LAK on r²SCAN geometries run on Ga₂O₃ (amorphous), Ga atom (bonded to 5 O; 3.47 Å from the defect) at an O vacancy holding one H (charge +1; as H on metal; the missing O was bonded to 3 Ga; nearest metals Ga at 1.7 Å, Ga at 2.5 Å, Ga at 2.6 Å, Ga at 3.6 Å and Ga at 3.6 Å) (remark: such values missed their lab check; a learned potential made the glass; includes a lasting rearrangement of the glass; the sign means little, as η is near 1) finished: ⁷¹Ga NMR quadrupolar coupling parameter C_Q = 9.9 MHz
r²SCAN with semicore states run on low-density amorphous structure of InGaZnO₄ at 5.24 grams per cubic centimetre, Ga atom (bonded to 4 O at 1.82 to 1.87 Å) (the 3rd highest in coupling of 3 such), no defects, quench #4 (remark: such values missed their lab check; a learned potential made the glass) finished: ⁷¹Ga NMR quadrupolar coupling parameter C_Q = 14.1 MHz
DFT (r2SCAN) run on non-crystalline In–Ga–Zn oxide with [In]:[Ga]:[Zn] = 1:1:2, Ga atom (bonded to 4 O at 1.81 to 1.91 Å), no defects, quench #1 (remark: such values missed their lab check; a learned potential made the glass) finished: ⁷¹Ga NMR quadrupolar coupling parameter C_Q = -17.3 MHz, EFG asymmetry parameter η = 0.64
LAK on r²SCAN geometries run on non-crystalline In–Ga–Zn oxide with [In]:[Ga]:[Zn] = 1:3:2, Ga atom (bonded to 4 O; to 5 O without the defect; 3.94 Å from the defect) at interstitial H (charge -1; as a hydroxyl; nearest metals Ga at 2.3 Å, Zn at 2.5 Å, Ga at 2.8 Å, Zn at 2.8 Å and Ga at 2.9 Å) (remark: such values missed their lab check; a learned potential made the glass; metals trap two of the electrons, and in HSE06 such forms are almost never as stable as charge +1) finished: ⁷¹Ga NMR quadrupolar coupling parameter C_Q = -27.1 MHz
HSE06 on r²SCAN geometries run on amorphous In-Ga-Zn oxide (In:Ga:Zn = 1:4:1), Ga atom (bonded to 4 O; 3.53 Å from the defect) at an O vacancy holding one H (charge +1; as H on metal; the missing O was bonded to 1 In and 2 Ga; nearest metals Ga at 1.9 Å, In at 2.5 Å, Ga at 2.9 Å, Ga at 2.9 Å and Ga at 3.3 Å) (remark: such values missed their lab check; a learned potential made the glass) finished: ⁷¹Ga NMR quadrupolar coupling parameter C_Q = 21.8 MHz
DFT (r2SCAN) run on non-crystalline In–Ga–Zn oxide with [In]:[Ga]:[Zn] = 2:3:1, Ga atom (bonded to 4 O at 1.77 to 1.86 Å), no defects, quench #2 (remark: such values missed their lab check; a learned potential made the glass; the sign means little, as η is near 1) finished: ⁷¹Ga NMR quadrupolar coupling parameter C_Q = 14.1 MHz, EFG asymmetry parameter η = 0.94
LAK on r²SCAN geometries run on non-crystalline In–Ga–Zn oxide with [In]:[Ga]:[Zn] = 4:1:1, Ga atom (bonded to 4 O at 1.83 to 1.88 Å), no defects, quench #2 (remark: such values missed their lab check; a learned potential made the glass) finished: ⁷¹Ga NMR quadrupolar coupling parameter C_Q = 11.3 MHz
DFT (r2SCAN) run on non-crystalline In–Ga–Zn oxide with [In]:[Ga]:[Zn] = 1:2:1, Ga atom (bonded to 5 O; 3.98 Å from the defect) at an O vacancy holding two H (charge +2; as one H on metal and a hydroxyl; the missing O was bonded to 2 In, 1 Ga and 1 Zn; nearest metals Zn at 2.0 Å, Ga at 2.1 Å, In at 2.5 Å, In at 2.9 Å and Ga at 3.2 Å) (remark: such values missed their lab check; a learned potential made the glass) finished: ⁷¹Ga NMR quadrupolar coupling parameter C_Q = 14.7 MHz, EFG asymmetry parameter η = 0.70
HSE06 on r²SCAN geometries run on amorphous InGaO_x (In/Ga = 1/5), Ga atom (bonded to 4 O; 3.86 Å from the defect) at an O vacancy holding one H (charge -1; as H on metal; the missing O was bonded to 1 In and 3 Ga; nearest metals Ga at 1.5 Å, Ga at 2.1 Å, Ga at 2.1 Å, In at 2.3 Å and In at 3.5 Å) (remark: such values missed their lab check; a learned potential made the glass; metals trap two of the electrons, and in HSE06 such forms are almost never as stable as charge +1) finished: ⁷¹Ga NMR quadrupolar coupling parameter C_Q = 25.0 MHz
HSE06 on r²SCAN geometries run on amorphous In-Ga-Zn oxide (In:Ga:Zn = 2:2:1), Ga atom (bonded to 4 O at 1.82 to 2.00 Å), defect-free, quenched sample 5 (remark: such values missed their lab check; a learned potential made the glass) finished: ⁷¹Ga NMR quadrupolar coupling parameter C_Q = 26.0 MHz
DFT (r2SCAN) run on amorphous InGaO_x (In/Ga = 3/1), Ga atom (bonded to 4 O; 3.18 Å from the defect) at interstitial H (charge -1; as H on metal; nearest metals In at 1.9 Å, In at 2.0 Å, Ga at 2.8 Å, Ga at 3.2 Å and In at 3.4 Å) (remark: such values missed their lab check; a learned potential made the glass; usually not the lowest form at this charge; the sign means little, as η is near 1) finished: ⁷¹Ga NMR quadrupolar coupling parameter C_Q = -17.8 MHz, EFG asymmetry parameter η = 0.95
LAK on r²SCAN geometries run on non-crystalline In–Ga–Zn oxide with [In]:[Ga]:[Zn] = 4:2:3, Ga atom (bonded to 5 O; 3.87 Å from the defect) at an O vacancy holding two H (charge 0; as two H on metals; the missing O was bonded to 3 In and 1 Zn; nearest metals Zn at 2.1 Å, In at 2.2 Å, In at 2.3 Å, In at 2.5 Å and Zn at 3.1 Å) (remark: such values missed their lab check; a learned potential made the glass) finished: ⁷¹Ga NMR quadrupolar coupling parameter C_Q = 8.7 MHz